DFT results

La₄Au₂Zn₅Ag (space group Fmm2) | r2SCAN | average distance between Zn and its 3 nearest neighbours 2.657 Å
Ba₂ZnCdSn₂ (space group C2/m) | r2SCAN | average distance between Zn and its 3 nearest neighbours 2.724 Å | average distance between Cd and its 3 nearest neighbours 2.842 Å
Ba₄Mg₃ZnAl₂ (space group Cm) | r2SCAN | average distance between Zn and its 3 nearest neighbours 2.787 Å | average distance between Mg and its 3 nearest neighbours 2.908 Å